Computed values

Q: What does rev-vdW-DF2 give for the band of the wag of NH2 bonded to Si (3 modes per cell) at the reacting site before the step N-H* + SiMe3(NMe2) → N-SiMe3* + HNMe2 on Si(100)-(2×1), with one NH2 and one H on each dimer, and every NH2 on the same side of the row (1.2 nm² cell)?
A: The harmonic wavenumber (intensity-weighted mean) is 525 cm-1.

Task: estimate the ωB97M-V/SMD//B3LYP-D4 with no outer waters result for the aqueous conversion of [Sr(SO4)(OH)(H2O)5]⁻ (capped trigonal prismatic, singlet, ligand bound by 1 sulfuryl O) to [Sr(SO4)(OH)(H2O)4]⁻ (capped trigonal prismatic, singlet, ligand bound by 2 sulfuryl O) (balanced by liquid water; ligand, in any protonation state: sulfate) (remark: not checked against measurements).
Answer: standard Gibbs energy change at 25 °C -0.6 kJ/mol

Q: What does G0W0@ωB97X-D3(BJ)//ωB97X-D3(BJ) give for gaseous Mo(O)MeCl (name: chloro(methyl)oxomolybdenum) (remark: not checked against measurements)?
A: The binding energy of occupied level 1 (counted from the highest, with levels of like energy grouped) is 9.3 eV, the binding energy of occupied level 2 (counted from the highest, with levels of like energy grouped) is 9.4 eV, the binding energy of occupied level 3 (counted from the highest, with levels of like energy grouped) is 10.7 eV, the binding energy of occupied level 4 (counted from the highest, with levels of like energy grouped) is 10.9 eV, the binding energy of occupied level 5 (counted from the highest, with levels of like energy grouped) is 11.9 eV and the binding energy of occupied level 6 (counted from the highest, with levels of like energy grouped) is 11.9 eV.

Q: What does HISS give for H_i defect in amorphous In-Al-Zn oxide, cation ratio In:Al:Zn = 3:1:2 (avg. over sites) (remark: a learned potential made the glass; leaves out levels buried in the valence band, so may be too shallow)?
A: The filled Kohn-Sham level of H relative to the conduction band minimum (charge -1) is -2.71 eV.

Task: estimate the PBEsol + non-self-consistent spin-orbit coupling on rescaled r²SCAN geometries result for a substrate-free layer, 1.03 nm thick, parallel to the (100) plane of OsSi (Pm3̄m, cubic) (7 atomic layers, Si-terminated on both sides, T = 300 K, transport along [010]) (remark: not checked against measurements; functionals differ widely on its moments).
Answer: ballistic conductance per width (Fermi level shifted by -0.2 eV) 10.1 G₀/nm, ballistic conductance per width (Fermi level shifted by -0.1 eV) 10.4 G₀/nm, ballistic conductance per width (Fermi level shifted by +0.1 eV) 11.6 G₀/nm and ballistic conductance per width (Fermi level shifted by +0.2 eV) 10.6 G₀/nm

Q: What does r2SCAN give for an O atom (bonded to 3 In; 2.54 Å from the defect) at an O vacancy holding two H (charge +2; as one H on metal and a hydroxyl; the missing O was bonded to 3 In; nearest metals In at 1.9 Å, In at 2.2 Å, In at 2.7 Å, In at 3.1 Å and In at 3.3 Å) in a-In-Zn-O (cation ratio In:Zn = 5:1) (remark: not checked against measurements; a learned potential made the glass; without the cell's charged background, about 0.2 eV higher per unit of positive charge; with the core hole its sign may differ)?
A: The initial-state O 1s binding-energy shift (relative to its element's mean in the defect-free film) is -0.46 eV and the initial-state O 1s binding-energy shift (relative to the same atom without the defect) is 0.17 eV.

Q: What does PW6B95-D3(BJ)//ωB97X-D3(BJ) give for the reactant adduct in the vapor-phase ligand-exchange step MoI₄ + SiH₂Cl₂ → MoHI₃ + SiHCl₂I (triplet spin state) (remark: not checked against measurements)?
A: The enthalpy at 298 K relative to the separated reactants is -16.3 kJ/mol.

Task: estimate the result of a mean-field microkinetic model on optB88-vdW//rev-vdW-DF2 (worse than guessing on published processes) for thermal ALD of TiSi on Si-terminated TiSi(210) (axes b < c < a) from Ti(N(CH3)2)3Cp, then SiH3N(CH3)2 (doses: 10 Pa for 2 s then 100 Pa for 10 s, with 5 s purges) (remark: this model missed its lab check; the model has no sink for the precursor's carbon, so any that stays limits growth; no growth of TiSi, with solid Si3N4 favoured; that may be false, as this functional puts deposition too far uphill).
Answer: net Si growth per cycle (300 °C) 0.00 atoms/nm² and net Ti growth per cycle (300 °C) 0.00 atoms/nm²

Q: What does PBEsol on HSE06 geometries give for Si on Y's site next to a vacancy of O in cubic Y2O3 (Ia-3) (charge 0, spin 1/2, on the Y site with 6 O at a mean 2.28 Å, about C1 symmetry, nucleus: O with 3 Y at 2.17 to 2.20 Å, 3.36 Å from the atom with the most spin) (remark: this charge is never the stable one)?
A: The isotropic ¹⁷O hyperfine coupling a is -5.24 MHz, the axial ¹⁷O hyperfine coupling b (A∥ = a + 2b) is -1.36 MHz, the quadrupole coupling eQVzz/h of ¹⁷O is 0.65 MHz and the net spin on the atom (in its Voronoi cell) is 0.020 electrons.

Q: What does r²SCAN+rVV10 give for CoCp(CO)2 adsorbed on bare InP(110) (intact molecule, surface coverage 0.68 nm^-2) (remark: this method missed its lab check)?
A: The adsorption energy (negative if bound) is -1.00 eV.

Q: What does PBEsol ΔSCF on r²SCAN+rVV10 geometries give for an N atom (in C11H24N3Zr; bonded to H, 2 C and Zr; donating an H bond to O) of reacted ZrCp(NMe2)3 (turned into C11H24N3Zr (with H from the slab, on O)) on SiO₂ (amorphous, 4.1 surface OH per nm²) (adsorbed at a surface density of 0.69 × 10¹⁴ per cm²) (remark: not checked against measurements; one small patch, and a learned potential made the glass; the surface is metastable, as it has a lower form; other products may be lower)?
A: The core-level N 1s binding-energy shift (relative to N bonded to 2 C and Zr in gaseous ZrCp(NMe2)3, a mean over 3 such atoms) is 1.83 eV.

Q: What does harmonic transition-state theory on r²SCAN+rVV10//rev-vdW-DF2 give for the SiHCl₃* → SiCl₃* + H* step on a CoSi(100) slab with Co/Si termination and 0.6 iPr-dad per nm² already adsorbed (1.56 nm² cell, iPr-dad: 1,4-diisopropyl-1,4-diazabutadiene) (remark: the same calculation in rev-vdW-DF2 missed its lab check on clean surfaces' barriers; the energy of spin polarization is rev-vdW-DF2's; the slab's lower magnetic state isn't used; may be too fast, as any rise to the separated fragments isn't counted)?
A: The log10 of the forward rate constant in s⁻¹ (200 °C) is 10.4, the log10 of the forward rate constant in s⁻¹ (300 °C) is 10.9, the log10 of the forward rate constant in s⁻¹ (400 °C) is 11.3 and the log10 of the reaction probability per collision from the gas (300 °C, if the layer doesn't block it) is 0.0.

Q: What does ωB97M-V//r²SCAN+rVV10 give for NF₃ on an initially clean (101̄0) surface of GaN (coverage 1.01 per nm², reacted: split into N2 (with N from the surface, on Ga) and 3 × F (on Ga), 3 F-N bonds opened) (remark: not checked against measurements; other products may be lower)?
A: The reactive adsorption energy from the gas (negative if exothermic) is -10.32 eV.

Task: estimate the LAK on r²SCAN geometries result for an O atom (bonded to 1 In and 2 Ga at 1.82 to 2.15 Å) in a-In-Ga-O (cation ratio In:Ga = 1:1) (undefected host, quenched structure no. 5) (remark: such values missed their lab check; a learned potential made the glass).
Answer: quadrupole coupling C_Q of ¹⁷O 4.72 MHz

Task: estimate the HSE06 on r²SCAN geometries result for a Zn atom (bonded to 4 O; to 5 O without the defect; 2.23 Å from the defect) at an O vacancy holding one H (charge -1; as H on metal; the missing O was bonded to 2 Ga and 2 Zn; nearest metals Zn at 1.6 Å, Ga at 1.8 Å, Ga at 2.1 Å, Zn at 2.2 Å and Ga at 3.2 Å) in a-Ga-Zn-O (cation ratio Ga:Zn = 5:1) (remark: such values missed their lab check; a learned potential made the glass; metals trap two of the electrons).
Answer: quadrupole coupling C_Q of ⁶⁷Zn -20.9 MHz

Q: What does HSE06 give for Ni_{Al} in rhombohedral AlLaO₃ (most stable geometry for each charge state) (remark: rough, as the host's stress is far from linear; not checked against measurements)?
A: The relaxation volume (charge -1, Fermi level at the valence band top) is 7.5 Å³ and the relaxation volume (charge -1, Fermi level at the conduction band bottom) is 9.0 Å³.